Calculations on BrCl4Cs2OTa (space group I4mm, No. 107) with DFT-r2SCAN yield a cell length a of 7.241 Å, a lattice parameter c of 10.89 Å, a theoretical density of 3.980 g/cm³ and an average nearest-neighbour interatomic distance of 2.577 Å.
Calculations on AlMnNiW (space group F-43m, No. 216) (+1.5% shear strain between [001] and [110]) with DFT-HSE06 yield a minimum optical phonon frequency ω_min at the Γ point (imaginary modes negative) of 162.7 cm-1.
Calculations on AlC2Mo4Sn (space group P-6m2, No. 187) with DFT (LDA) yield a ΔEf of -0.13 eV per atom.
Calculations on NbO4Sr2 (space group I4/mmm, No. 139) with HISS yield a calculated energy band gap of 0.00 eV.
Calculations on BrClI2K2Mg (space group Immm, No. 71) with SevenNet-0 (machine-learned potential) (remark: doubtful: the cell and its end members may not have kept one structure) yield a formation energy referenced to the I4/mmm phases of K2MgCl2I2 and K2MgBr2I2 of -0.641 meV atom⁻¹.
Calculations on B2NaNbO6 (space group R-3, No. 148) with MACE-MPA-0 (machine-learned potential) yield a minimum optical phonon frequency ω_min at the Γ point (imaginary modes negative) of 133.3 cm-1.
With DFT-PBEsol, we obtain for Ag3PS4 (silver tetrathiophosphate) (space group Pmn21, No. 31) (+0.5% biaxial strain in the (100) plane) an energy relative to the unstrained structure of 0.284 meV atom⁻¹ and a mean in-plane stress (negative in compression) of 0.442 GPa.
With DFT-PBEsol, we obtain for HfN2Ta (space group P63/mmc, No. 194) (remark: doubtful) an electronic density of states near the Fermi level (within about 0.2 eV) of 0.439 states/eV per atom.